With LDA, we obtain for Be-doped, O-deficient tetragonal ZrO2 (P42/nmc) with Be on 3.12% of cation sites and compensating vacancies on 1.56% of O sites (film constrained in plane to the (111) net of the polar phase, biaxially strained by 0%, own lowest-energy orientation, alloy modeled by one Zr31BeO63 SQS) (remark: the same calculation in r2SCAN+rVV10 missed its lab check) an energy referenced to the polar Pca21 film of -22.9 meV per formula unit.

With LDA, we obtain for Lu-doped, O-deficient tetragonal HfO2 (P42/nmc) with Lu on 6.25% of cation sites and compensating vacancies on 1.56% of O sites (film constrained in plane to the (111) net of the polar phase, biaxially strained by -2%, own lowest-energy orientation, alloy modeled by one Hf30Lu2O63 SQS) (remark: the same calculation in r2SCAN+rVV10 missed its lab check; the tetragonal cell is distorted, and is tetragonal only on average) an energy referenced to the polar Pca21 film of 14.4 meV per formula unit.

Calculations on the non-polar Pbcn phase of HfO2 with 6.25% of the cations replaced by Gd and 1.56% of the O sites vacant for charge compensation (film constrained in plane to the (001) net of the polar phase, biaxially strained by -2%, own lowest-energy orientation, alloy modeled by one Hf30Gd2O63 SQS) with r²SCAN+rVV10 (remark: not checked against measurements) yield an energy referenced to the polar Pca21 film of 53.1 meV per formula unit.